{"formula": "phosphosilicate glass (PSG) with P:Si = 1:8 (Si32P4O74 model)", "case": "reaction P-O + HCl → P-Cl + H-O of one molecule with one P-O bond, one scissile bond (1.58 Å, chosen for a low TS), attacked P center bound to 4 O, leaving-group O to 1 P and 1 Si at 137° to the scissile bond", "xc": "r2SCAN+rVV10", "remark": "this method missed its lab check on reaction energies; the glass is a bond-switching model", "Gibbs free energy of reaction at 25 °C with each gas at 1 bar [eV]": 0.54, "Gibbs free energy of reaction at 400 °C with each gas at 1 bar [eV]": 1.12, "Gibbs free energy of reaction at 900 °C with each gas at 1 bar [eV]": 1.85}
{"formula": "chlorinated (-111)-oriented slab of monoclinic HfO2 with 9.2 × 10¹⁴ chlorine atoms per cm²", "case": "ligand transfer Cl* + Al(CH3)3 → CH3* + AlCl(CH3)2, which hands CH3 to a top Hf atom (originally bonded to 4 O and 3 Cl), 1.31 nm² supercell", "xc": "HSE06-D3(BJ)//r2SCAN+rVV10", "remark": "not checked against measurements; includes the strain of a crowded layer", "adsorption energy E_ads prior to reaction, with negative values for exothermic adsorption [eV]": -0.74}